Simulation summary

Q: What does PET-OMat-S (machine-learned potential) give for NiRhF$_{6}$ (space group R$\bar{3}$, #148) (-2.4% biaxial strain in the (0001) plane)?
A: The lowest zone-center optical phonon frequency (negative if imaginary) is 137.4 cm-1.